Computed values

Crystal; Space group; System; Theory; Remark; Result
MnIr3Al2; P-3m1; substitutional Hg impurity at the Al site, 1 out of 12; HSE; doubtful; total spin magnetic moment of the cell 26.71 Bohr magnetons
(11-20) CoPd3 surface; R-3m; film thickness 4.0 Å; SevenNet-0 (machine-learned potential); -; surface energy γ 1.70 J m⁻²